Simulation summary

* N adsorbed on clean Cu(110), coverage 1.4 nm⁻², reaction N(g) → N(surface), 0.72 nm² cell: rev-vdW-DF2//r2SCAN+rVV10 (remark: r2SCAN+rVV10 missed its lab check) mean energy of reaction for building up this coverage from zero -4.24 eV
* Si(110):H, one H on each top Si atom, after substituting Cl for 9.6 H per nm², reaction H(surface) + HCl(g) → Cl(surface) + H2(g), 1.25 nm² cell: rev-vdW-DF2//r2SCAN+rVV10 (remark: r2SCAN+rVV10 missed its lab check on metals) mean energy of reaction for building up this coverage from zero -0.61 eV, average ΔE of reaction over the coverage range from 7.2 per nm² to the present coverage -0.32 eV
* rearranged form of bare β-Ga2O3(010), after replacing 0.7 O per nm² by S, reaction O(surface) + H2S(g) → S(surface) + H2O(g), 1.37 nm² cell: r2SCAN+rVV10 (remark: not checked against measurements) mean energy of reaction for building up this coverage from zero -1.32 eV
* hydroxylated monoclinic HfO$_2$($\bar{1}$11), with 2.3 terminal OH and 2.3 bridging OH per nm², after replacing 4.6 OH per nm² by Br, reaction OH(surface) + HBr(g) → Br(surface) + H2O(g), 1.31 nm² cell: RPBE//r2SCAN+rVV10 (remark: not checked against measurements) mean energy of reaction for building up this coverage from zero -0.12 eV, average ΔE of reaction over the coverage range from 3.1 per nm² to the present coverage 0.18 eV
* initially bare NiAl(110), after adsorbing 17.3 O per nm², reaction 1/2 O2(g) → O(surface), 0.92 nm² cell: RPBE//r2SCAN+rVV10 (remark: r2SCAN+rVV10 missed its lab check; a rebuilt layer, which a real surface needn't reach; r2SCAN+rVV10's magnetism here may be an artefact) mean energy of reaction for building up this coverage from zero -3.50 eV, average ΔE of reaction over the coverage range from 13.0 per nm² to the present coverage -3.81 eV
* hydroxylated α-quartz SiO$_2$(0001) with 9.7 geminal silanols per nm², after adsorption of 4.2 HF per nm², reaction HF(g) → HF(surface, split or whole), 1.44 nm² cell: rev-vdW-DF2//r2SCAN+rVV10 (remark: not checked against measurements; a rebuilt layer, which a real surface needn't reach) mean energy of reaction for building up this coverage from zero -0.69 eV, average ΔE of reaction over the coverage range from 2.8 per nm² to the present coverage -0.70 eV
* β-Si3N4(0001) with 6.0 NH2 and 6.0 NH per nm², after replacing 6.0 NH2 per nm² by Cl, reaction NH2(surface) + HCl(g) → Cl(surface) + NH3(g), 1.50 nm² cell: RPBE//r2SCAN+rVV10 (remark: not checked against measurements) mean energy of reaction for building up this coverage from zero -0.38 eV, average ΔE of reaction over the coverage range from 4.0 per nm² to the present coverage -0.25 eV
* surface obtained from bare amorphous InGaZnO$_4$ by removing 3.4 O per nm² and filling the vacated sites with S, reaction O(surface) + 1/2 S2(g) → S(surface) + 1/2 O2(g), 1.16 nm² cell: rev-vdW-DF2//r2SCAN+rVV10 (remark: not checked against measurements; one patch of a glass that a learned potential made) mean energy of reaction for building up this coverage from zero 0.49 eV
* F/O/Mo(110) (21.5 F nm⁻² adsorbed after ½ ML O in threefold hollows with 2×1 order), reaction HF(g) → F(surface) + 1/2 H2(g), 1.12 nm² cell: RPBE//r2SCAN+rVV10 (remark: r2SCAN+rVV10 missed its lab check; a rebuilt layer, which a real surface needn't reach) mean energy of reaction for building up this coverage from zero -0.31 eV
* initially bare α-Al2O3(0001), after adsorbing 2.9 HCl per nm², reaction HCl(g) → HCl(surface, split or whole), 1.37 nm² cell: rev-vdW-DF2//r2SCAN+rVV10 (remark: not checked against measurements) mean energy of reaction for building up this coverage from zero -2.02 eV, average ΔE of reaction over the coverage range from 0.7 per nm² to the present coverage -2.00 eV
* Si$_{0.5}$Ge$_{0.5}$(100)-(2×1), with one H on each dimer atom, after replacing 3.3 H per nm² by Br, reaction H(surface) + HBr(g) → Br(surface) + H2(g), 1.23 nm² cell: HSE06//r2SCAN+rVV10 (remark: r2SCAN+rVV10 missed its lab check on metals; one random arrangement of the alloy) mean energy of reaction for building up this coverage from zero -0.71 eV, average ΔE of reaction over the coverage range from 1.6 per nm² to the present coverage -0.70 eV
* F adsorbed on clean InP(110), coverage 4.1 nm⁻², reaction HF(g) → F(surface) + 1/2 H2(g), 1.47 nm² cell: rev-vdW-DF2//r2SCAN+rVV10 (remark: r2SCAN+rVV10 missed its lab check on metals; a rebuilt layer, which a real surface needn't reach) mean energy of reaction for building up this coverage from zero -0.57 eV
* S adsorbed on clean Ru(0001), coverage 5.3 nm⁻², reaction H2S(g) → S(surface) + H2(g), 0.76 nm² cell: r2SCAN+rVV10 (remark: this method missed its lab check) mean energy of reaction for building up this coverage from zero -2.67 eV
* initially bare W(110), after adsorbing 14.2 F per nm², reaction 1/2 F2(g) → F(surface), 0.85 nm² cell: RPBE//r2SCAN+rVV10 (remark: r2SCAN+rVV10 missed its lab check) mean energy of reaction for building up this coverage from zero -3.42 eV, average ΔE of reaction over the coverage range from 10.6 per nm² to the present coverage -3.09 eV
* initially bare Al(110), after adsorbing 8.9 S per nm², reaction 1/2 S2(g) → S(surface), 0.90 nm² cell: rev-vdW-DF2//r2SCAN+rVV10 (remark: r2SCAN+rVV10 missed its lab check; a rebuilt layer, which a real surface needn't reach) mean energy of reaction for building up this coverage from zero -2.59 eV, average ΔE of reaction over the coverage range from 6.7 per nm² to the present coverage -2.48 eV
* Cl adsorbed on clean cubic TaN(100), coverage 5.2 nm⁻², reaction HCl(g) → Cl(surface) + 1/2 H2(g), 0.77 nm² cell: r2SCAN+rVV10 (remark: not checked against measurements; r2SCAN+rVV10's magnetism here may be an artefact; the starting surface has a lower form) mean energy of reaction for building up this coverage from zero -2.05 eV
* initially bare (10$\bar{1}$0) surface of AlN after replacing 4.3 N per nm² with 3 Cl each, reaction N(surface) + 3 HCl(g) → 3 Cl(surface) + NH3(g), 0.93 nm² cell: HSE06//r2SCAN+rVV10 (remark: not checked against measurements; a rebuilt layer, which a real surface needn't reach) mean energy of reaction for building up this coverage from zero -3.20 eV, average ΔE of reaction over the coverage range from 3.2 per nm² to the present coverage -1.52 eV
* initially bare Ni(111), after adsorbing 6.4 S per nm², reaction H2S(g) → S(surface) + H2(g), 0.62 nm² cell: rev-vdW-DF2//r2SCAN+rVV10 (remark: r2SCAN+rVV10 missed its lab check; its electronic state is in doubt) mean energy of reaction for building up this coverage from zero -1.89 eV
* H adsorbed on clean Ge(100)-p(2×2) with tilted dimers, 4.7 atoms/nm², reaction 1/2 H2(g) → H(surface), 1.28 nm² cell: r2SCAN+rVV10 (remark: this method missed its lab check on metals) mean energy of reaction for building up this coverage from zero -0.65 eV, average ΔE of reaction over the coverage range from 3.1 per nm² to the present coverage -0.70 eV
* initially bare RuAl(110), after adsorbing 12.0 O per nm², reaction 1/2 O2(g) → O(surface), 1.00 nm² cell: RPBE//r2SCAN+rVV10 (remark: r2SCAN+rVV10 missed its lab check; a rebuilt layer, which a real surface needn't reach; r2SCAN+rVV10's magnetism here may be an artefact; this coverage is unstable against its neighbours, or a lower structure was missed) mean energy of reaction for building up this coverage from zero -3.00 eV, average ΔE of reaction over the coverage range from 8.0 per nm² to the present coverage -2.74 eV
* hydroxylated monoclinic ZrO$_2$($\bar{1}$11) surface bearing 4.5 bridging OH/nm², after 3.0 OH/nm² were substituted by Br, reaction OH(surface) + HBr(g) → Br(surface) + H2O(g), 1.33 nm² cell: HSE06//r2SCAN+rVV10 (remark: not checked against measurements) mean energy of reaction for building up this coverage from zero -0.54 eV, average ΔE of reaction over the coverage range from 1.5 per nm² to the present coverage -0.36 eV
* Cl adsorbed on clean Pt(110), coverage 2.3 nm⁻², reaction HCl(g) → Cl(surface) + 1/2 H2(g), 0.87 nm² cell: rev-vdW-DF2//r2SCAN+rVV10 (remark: r2SCAN+rVV10 missed its lab check; its electronic state is in doubt; r2SCAN+rVV10's magnetism here may be an artefact) mean energy of reaction for building up this coverage from zero -1.15 eV
* monolayer MoS$_2$ + 1.4 F/nm² adsorbed, reaction HF(g) → F(surface) + 1/2 H2(g), 1.40 nm² cell: r2SCAN+rVV10 (remark: not checked against measurements) mean energy of reaction for building up this coverage from zero 1.87 eV
* H adsorbed on clean Pd(111), coverage 22.9 nm⁻², reaction 1/2 H2(g) → H(surface), 0.79 nm² cell: rev-vdW-DF2//r2SCAN+rVV10 (remark: r2SCAN+rVV10 missed its lab check; its electronic state is in doubt; r2SCAN+rVV10's magnetism here may be an artefact) mean energy of reaction for building up this coverage from zero -0.34 eV, average ΔE of reaction over the coverage range from 15.3 per nm² to the present coverage -0.07 eV
* initially bare (10$\bar{1}$0) surface of wurtzite ZnO, with 1.5 nm⁻² O each replaced by 2 Cl, reaction O(surface) + Cl2(g) → 2 Cl(surface) + 1/2 O2(g), 1.34 nm² cell: rev-vdW-DF2//r2SCAN+rVV10 (remark: not checked against measurements) mean energy of reaction for building up this coverage from zero -1.52 eV
* initially bare bixbyite Y$_2$O$_3$(111) surface after replacement of 3.1 O/nm² with Cl (2 Cl per O replaced), reaction O(surface) + 2 HCl(g) → 2 Cl(surface) + H2O(g), 1.94 nm² cell: RPBE//r2SCAN+rVV10 (remark: not checked against measurements; a rebuilt layer, which a real surface needn't reach) mean energy of reaction for building up this coverage from zero -2.25 eV, average ΔE of reaction over the coverage range from 1.5 per nm² to the present coverage -1.61 eV
* Ir(111), with a quarter layer of O in fcc hollows (2×2), after adsorbing 11.8 Cl per nm², reaction Cl(g) → Cl(surface), 1.02 nm² cell: r2SCAN+rVV10 (remark: this method missed its lab check; a rebuilt layer, which a real surface needn't reach; r2SCAN+rVV10's magnetism here may be an artefact) mean energy of reaction for building up this coverage from zero -2.45 eV